Calculated properties

| Formula | System | Method | Remark | ν̃_harm of the band's lowest-wavenumber component [cm⁻¹] | ω_harm (highest mode of the band) [cm⁻¹] |
|---|---|---|---|---|---|
| α-cristobalite SiO2(101) with a single-silanol density of 4.9 nm⁻² | band of the antisymmetric deformation of CH3 bonded to two Al (2 modes per cell) at the reacting site after the step O-SiMe3* + Al2Me6 → O-Al2Me5* + SiMe4 (earlier: SiMe3(NMe2) binds at O-H and loses NMe2 as HNMe2), computational cell 1.6 nm² in area | r2SCAN+rVV10 | such values missed their lab check in r2SCAN+rVV10; the product may have lower forms | 1408 | 1428 |